Formula	Space group	System	Functional	Remark	Result
Fe2Pd3Pt3	Fmmm	-	PBEsol	not the ground state	D_calc 14.91 g/cm³; mean NN distance 2.710 Å; unit-cell parameter a 7.651 Å; b 7.681 Å; unit cell dimension c 7.702 Å; average distance from Pd to its 12 nearest neighbors 2.715 Å
mitrofanovite Pt3Te4	-	Re atom occupying a Pt lattice site (next to 3 Pt and 3 Te), 1 in every 12 substituted	AM05	-	electronic density of states near the Fermi level (within about 0.4 eV) 0.384 states/eV per atom